First-principles data

* NbW<sub>2</sub>MoS<sub>8</sub> in No. 156, neutral antisite niobium on the tungsten sublattice (NbW) (site 2 of 2), periodic cell with 36 atoms: rev-vdW-DF2 density of states within about 0.4 eV of the Fermi energy 0.265 states/eV per atom
* TiNbAl<sub>6</sub> in No. 123, aluminum-site cadmium (CdAl) (next to 8 Al and 4 Nb), substitution level 1/24: r2SCAN density of states within about 0.4 eV of the Fermi energy 0.346 states/eV per atom
* TiNiSi<sub>2</sub> in No. 123, titanium-site zirconium (ZrTi), substitution level 1/8: PBE density of states within about 0.4 eV of the Fermi energy 0.498 states/eV per atom
* TaTiC<sub>2</sub> in No. 123, (110) face, 6.6 Å thick: PBEsol E<sub>vac</sub> − E<sub>F</sub> 3.73 eV
* MgZn7O8 in Pm, Cu substituting for Zn (site 7 of 7), 7.14% Cu: PBE unit cell dimension a 7.758 Å, b-axis length 3.289 Å, c lattice constant 7.767 Å, average distance from the impurity site to the 4 nearest atoms 2.013 Å, change in average atomic volume -0.149 %
* Ti<sub>2</sub>IrCo<sub>2</sub>Al in No. 38, (010) face, 5.6 Å thick: PET-OMat-S (machine-learned potential) surface energy 2.06 J m⁻²
* YRu<sub>2</sub>Si<sub>2</sub> in No. 139, (100) face, 6.2 Å thick: PET-OMat-S (machine-learned potential) surface energy 2.17 J m⁻²
* HgMg<sub>3</sub>Zn<sub>2</sub>S<sub>4</sub>Se<sub>2</sub> in No. 8: PBE+U electron band mass 0.19 m_0
* WSTe in No. 160, two-dimensional (2D) nanosheet, 2-layer stack: LDA (remark: doubtful) E<sub>vac</sub> − E<sub>F</sub> 5.94 eV
* LaPd<sub>2</sub>Si<sub>2</sub> in No. 139, (100) face, 4.3 Å thick: PET-MAD-S 1.6 (machine-learned potential) surface energy 1.39 J m⁻²
* ZrNb3C4 in R-3m, Sc substituting for Nb (site 2 of 2), 1 in 12: PET-MAD-S 1.6 (machine-learned potential) ΔE<sub>sub</sub> -0.60 eV
* monoclinic NaOH in P21/m, neutral O interstitial, 24-atom cell: WC total spin moment per cell 2 Bohr magnetons, maximum site-projected spin moment 1.019 Bohr magnetons
* Pb3S2Se in Immm, (001) surface, 19.0 Å film: PBEsol mean NN distance 2.862 Å, vertical distance between the film's topmost and bottommost nuclei 16.79 Å, shortest interatomic distance d<sub>min</sub> 2.783 Å
* MnZnS<sub>2</sub> in No. 8, zinc-site aluminum (AlZn), substitution level 1/8: MACE-MPA-0 (machine-learned potential) ΔE<sub>sub</sub> -0.48 eV
* PbAs<sub>2</sub>O<sub>6</sub> in No. 162: MACE-MPA-0 (machine-learned potential) average volume per atom 13.3 A^3/atom
* MgZn<sub>5</sub>O<sub>6</sub> in No. 146, neutral zinc monovacancy (VZn) (site 2 of 3), periodic cell with 24 atoms: PBE average nearest-neighbor outward relaxation at the defect site 0.273 Å, largest displacement magnitude among host-lattice atoms 0.356 Å
* CaCoAuAl<sub>9</sub> in No. 187, aluminum-site gallium (GaAl) (10-fold site), substitution level 1/18: PBE density of states within about 0.4 eV of the Fermi energy 0.338 states/eV per atom
* B2 MgAu in Pm-3m, (110) surface, 16.1 Å film: LDA E<sub>vac</sub> − E<sub>F</sub> 4.34 eV
* trigonal LiNbO<sub>3</sub>, neutral antisite lithium on the niobium sublattice (LiNb), 40-atom supercell, referenced to the pure elements: PBE defect formation energy 11.84 eV
* BiBr3, sheet: LDA conduction band minimum below the vacuum level 4.73 eV
* WMoSe<sub>4</sub> in No. 187, neutral selenium self-interstitial (Se<sub>i</sub>), 24-atom supercell, referenced to the pure elements: LDA (remark: doubtful: it includes the strain energy of another functional's geometry) defect formation energy 2.91 eV
* CuAgBr<sub>2</sub> in No. 115: AM05 (remark: doubtful: the cell and its end members may not have kept one structure) energy of mixing ΔE<sub>mix</sub> (reference states: AgBr and CuBr, both in space group F-43m) 6.734 meV atom⁻¹
* CdTeMoO<sub>6</sub> in No. 113, two-dimensional (2D) nanosheet, layer number N = 1: optB88-vdW electron band mass 1.09 m_0
* CdHgSSe in No. 156, (11-20) face, 4.2 Å thick: LDA conduction band minimum below the vacuum level 4.02 eV